First-principles data

* CsRbHfCl6 (space group F-43m): HSE06 (remark: doubtful: it includes the strain energy of another functional's geometry) energy relative to the composition-weighted average of Rb2HfCl6 and Cs2HfCl6 in their R-3 forms 1.654 meV atom⁻¹